First-principles data

Calculations on the dissociation of adsorbed MoNF4 into adsorbed MoNF3 and F on Mo/N-terminated β-Mo2N(001) with optB88-vdW//rev-vdW-DF2 (remark: this method puts whole depositions too far uphill) yield a reaction energy (each species adsorbed separately) of -0.58 eV.